Simulation summary

HSE06 predicts that Ga6AlN2As5 [Cm, no. 8] (uniaxially strained by -3.6% along [010], zero transverse strain) has a computed minimum direct band gap of 0.751 eV, a strain-induced change in total energy of 14.17 meV per atom and a σ_uniaxial (tensile > 0) of -6.799 GPa.
PBEsol gives RuNi6Cu [P4/mmm, no. 123] a net spin moment of 0.1 μB per atom.
PBEsol predicts that Pt2Al [P6_3/mmc, no. 194] has a volume of 15 Å³/atom.
PBEsol gives CaCu3PdZn2 [Fmm2, no. 42] ((001) in-plane biaxial strain of +0.8%) a strain-induced change in total energy of 0.968 meV per atom and a mean in-plane stress (negative in compression) of 1.381 GPa.
r2SCAN predicts that PbGe2SSe2 [Imm2] (at 4 GPa) (remark: doubtful: the gap is so narrow that the bands may be crossed or inverted) has a computed minimum direct band gap of 0.064 eV.
LDA (VWN) predicts that AuSb [P2_1/m, no. 11] has a near-Fermi-level density of states (DOS, window half-width ≈ 0.2 eV) of 0.419 states/eV per atom and an average vF of 10.51 10⁵ m/s.
HSE06 gives Y2ScAlN4 [Cmmm, no. 65] a volume of 13 Å³/atom.
r2SCAN gives Fe2Pd [P-3m1] a volume of 13 Å³/atom.
r2SCAN predicts that calcium manganate [Cmcm, no. 63] (remark: doubtful) has an orientationally averaged effective hole mass (harmonic average) of 4.261 m_e.
rVV10 predicts that C2H6Hg2O6S2 [C2/c, no. 15] (at 4.5 gigapascals) has a volume of 11 Å³/atom.
HSE06 predicts that Ba2ZnMg [Imm2, no. 44] (fixed Ba2ZnAl cell) has a computed energy gap of 0.0 eV.
PBEsol predicts that Zr2Ti4TaMoGe4 [I4mm, no. 107] has a C33 of 309.1 GPa, a C44 of 64.83 GPa, a Poisson's ratio (Hill) of 0.325, a polycrystalline longitudinal sound velocity of 5.532 km s⁻¹, a transverse elastic wave velocity in the polycrystal of 2.817 km s⁻¹ and an elastic-constant Debye temperature TD of 369.6 K.
HSE06 predicts that Al9In3N2 [P-3m1] (on the lattice of Sc9In3N2) has a computed energy gap of 0.0 eV.
WC predicts that Nb5MoSn2 [P-4m2, no. 115] ((001) in-plane biaxial strain of -1%) has a computed energy gap of 0.0 eV.
PBEsol gives SrPd2GaP [I4mm] a volume of 18 Å³/atom.
PBEsol gives Pb2Cd5SeTe6 [R3m, no. 160] a D_calc of 7.696 g/cc, an average nearest-neighbour interatomic distance of 3.014 Å, a cell length a of 4.292 Å, a lattice parameter c of 73.89 Å and a ⟨d⟩ from the Cd site to its 6 NNs of 3.000 Å.
HSEsol+SOC predicts that Ta2Cr [I4/mmm] (-0.5% uniaxial strain along [110]) has a volume of 15 Å³/atom.
r2SCAN gives Hf2TiIrO8 [C2/m] (-1.5% biaxial strain in the (001) plane) a volume of 11 Å³/atom.
HSE06 gives Nb8Sn3AuC4 [Imm2, no. 44] (at 6 gigapascals) a computed energy gap of 0.0 eV.
HSE06 predicts that Ti4O5 [I4/m, no. 87] ((100) in-plane biaxial strain of +1%) has a near-Fermi-level density of states (DOS, window half-width ≈ 0.2 eV) of 0.296 states/eV per atom, a strain-induced change in total energy of -0.124 meV per atom and a mean in-plane stress (negative in compression) of 4.194 GPa.
MACE-MPA-0 (machine-learned potential) predicts that Cr2W5 [C2/m] has a volume of 15 Å³/atom.
PBEsol predicts that PdAgCuO4 [Imma, no. 74] ((001) in-plane biaxial strain of -1%) has a volume of 12 Å³/atom.
r2SCAN predicts that BaAg2SiS3Se [Cmm2, no. 35] has a ΔHf of -1.0 eV per atom.
r2SCAN gives Sr2CaMgCl8 [Cmmm, no. 65] (+2% (100) biaxial strain, out-of-plane dimension fixed) a strain-induced change in total energy of 4.935 meV per atom and a mean in-plane stress (negative in compression) of 1.510 GPa.